Computed values

- AgIn3Au2 (P-4m2, no. 115): DFT (LDA) E_f -0.17 eV atom⁻¹